{"formula": "cyclo[CH(SiCl₃)CHCHCHCH]* → Cp(ads) + SiCl₃* on the Co/Si-terminated (100) surface of CoSi", "xc": "rev-vdW-DF2", "remark": "this method missed its lab check", "activation barrier from the adsorbed reactant [eV]": 1.18, "energy of the transition state relative to the gas-phase reactant [eV]": -0.40}
{"formula": "H-terminated Si(100)-(2×1) (initially one H per dimer atom) with 5.1 H atoms per nm² replaced by F", "case": "recoil ejection of F from the surface, outermost F atom with 1 F-Si bond to the surface, recoil along the outward surface normal, 1.18 nm² cell, 0 K", "xc": "r2SCAN meta-GGA", "remark": "this method missed its lab check on differences between elements' cohesive energies", "frozen-atom removal energy (to take neutral F far away with every atom frozen) [eV]": 5.74}
{"formula": "the (30-32)[1-210] symmetric tilt grain boundary in hcp Ti", "xc": "RPBE", "remark": "not checked against measurements; may depend on the cell's size", "work of separation [J/m²]": 3.17}
{"formula": "hexagonal GeO₂", "case": "B(Ge) center, charge 0, spin 1/2, about C1 symmetry, nucleus: B with 3 O at 1.37 to 1.38 Å, part of the defect, 2.53 Å from the atom with the most spin", "xc": "HSE06 hybrid DFT", "remark": "in a test radical the isotropic part was over 25% off the all-electron value", "principal ¹¹B hyperfine value (smallest in size) [MHz]": -1.31, "principal ¹¹B hyperfine value (middle in size) [MHz]": -1.66, "principal ¹¹B hyperfine value (largest in size) [MHz]": 2.31, "core-polarization part of the isotropic ¹¹B hyperfine coupling [MHz]": 0.09}
{"formula": "AlSb (aluminum antimonide)", "sg": "F4̄3m, cubic", "case": "In on Al's site at the intrinsic stacking fault on (111), net charge 0 e", "xc": "r²SCAN (VASP)", "relaxation volume (far from the fault) [Å³]": 9.8}
{"formula": "amorphous SiO2 with 4.1 OH per nm²", "case": "reaction O-H* + Ru(chd)(CO)3 → O-Ru(CO)3(chd·H)* (Ru(chd)(CO)3 = tricarbonyl(1,3-cyclohexadiene)ruthenium) at a full inhibitor layer of bis(dimethylamino)dimethylsilane (bound by SiMe2(NMe2)2 + H* → SiC4H12N* + C2H7N; 2.1 per nm²), less one molecule per cell,, 1.45 nm² cell", "xc": "r²SCAN+rVV10", "remark": "an unconfirmed saddle; one patch of a glass that a learned potential made; the reference layer relaxed to a lower form; the slab has a lower form", "reacting H-C distance at the transition state [Å]": 1.43, "reacting Ru-O distance at the transition state [Å]": 2.16, "reacting O-H distance at the transition state [Å]": 1.17, "reacting Ru-C distance at the transition state [Å]": 3.49}
{"formula": "gas-phase dissociation RhCp(CO)2 → Rh(CO)2 + Cp", "xc": "ωB97M-V//ωB97X-D3(BJ)", "remark": "not checked against measurements", "bond dissociation energy at 0 K [eV]": 3.73}
{"formula": "clean (101̄0) surface of AlN", "case": "surface Al atom (bonded to 3 N, and to N of the adsorbate; 0.1 Å above the adsorbate-free surface's top heavy atom) beside the adsorbed product of the step SiMe3(NMe2) → SiMe3* + NMe2*, surface concentration Γ = 1.08 nm⁻²", "xc": "r²SCAN ΔSCF on r²SCAN+rVV10 geometries", "remark": "its lab check passed, but had no case like this; its calibration, in a metal, may not carry over; the product may have lower forms", "core-level Al 2p3/2 binding energy (from the vacuum level of the adsorbate-free surface, calibrated to one measured line) [eV]": 77.89}
{"formula": "surface-bound AlH₂ on aluminum-terminated Al₃Ta(110)", "xc": "r²SCAN+rVV10//rev-vdW-DF2", "remark": "the same calculation in rev-vdW-DF2 missed its lab check", "formation energy (against Al(s) and H2(g)) [eV]": -0.18}
{"formula": "bare Ru(0001)", "case": "reaction Zr(NMe2)4 → Zr(NMe2)3* + NMe2* (Zr(NMe2)4 = tetrakis(dimethylamido)zirconium), 1.01 nm² cell", "xc": "r²SCAN+rVV10", "remark": "this method missed its lab check on barriers; crowded by its periodic images", "activation barrier (from the adsorbed state) [eV]": 0.75, "transition-state energy (relative to the separated reactants) [eV]": -3.35}
{"formula": "free-standing SnO₂(100) thin film (rutile, P42/mnm, 2 cation layers)", "case": "unpassivated", "xc": "r²SCAN+rVV10", "remark": "not checked against measurements; the k-mesh can miss a band edge", "ionisation energy (mean of both faces) [eV]": 8.37, "electron affinity (mean of both faces) [eV]": 6.03, "theoretical band gap (counting any surface states) [eV]": 2.3}
{"formula": "AlClI adsorbed on the Al/Sc termination of Al₃Sc(111)", "xc": "rev-vdW-DF2", "net Bader charge on the adsorbate [e]": -0.57, "work function change on adsorption (one adsorbate per 1.16 nm²) [eV]": 0.44, "highest harmonic wavenumber of the adsorbate [cm-1]": 503}
{"formula": "uncovered (110) face of tungsten", "case": "C atom (bonded to 3 C and Ru; one of 2 alike) of intact adsorbed tricarbonyl(2,3-dimethylbutadiene)ruthenium, surface concentration Γ = 0.88 nm⁻²", "xc": "r²SCAN ΔSCF on r²SCAN+rVV10 geometries", "remark": "its lab check passed, but had no case like this; at best metastable, as a reacted form is lower; a charge-transfer final state, so the main line may lie higher", "core-level C 1s binding energy (from the Fermi level, calibrated to one measured line) [eV]": 284.96}
{"formula": "Al(110) + 8.9 I/nm² (adsorbed on the bare surface)", "case": "A = 0.90 nm² per surface cell", "xc": "r²SCAN+rVV10", "remark": "a rebuilt layer, which a real surface needn't reach", "number of broken back bonds in the cell": 7}
{"formula": "K-for-Ta substitution in amorphous Ta₄N₅", "case": "averaged over sites", "xc": "r2SCAN meta-GGA", "remark": "not checked against measurements; a learned potential made the glass; some hops differ from the host atom's; only 1 site gave a value; sites were chosen for an easy hop of the host's atom", "binding energy to a neighbouring Ta vacancy (positive if they attract) [eV]": -0.50, "activation energy of the vacancy hop relative to Ta's own (barrier difference less binding) [eV]": 2.31}
{"formula": "gaseous SiMe3(OtBu)", "case": "name: (tert-butoxy)trimethylsilane", "xc": "binary-encounter-Bethe (BEB) theory on Hartree-Fock orbitals with an ωB97M-V threshold", "remark": "not checked against measurements", "electron-impact ionization rate coefficient (Maxwellian electrons, kT = 2 eV) [m³/s]": 3.2e-16, "electron-impact ionization rate coefficient (Maxwellian electrons, kT = 3 eV) [m³/s]": 3.2e-15, "electron-impact ionization rate coefficient (Maxwellian electrons, kT = 5 eV) [m³/s]": 2.4e-14, "electron-impact ionization rate coefficient (Maxwellian electrons, kT = 10 eV) [m³/s]": 1.4e-13}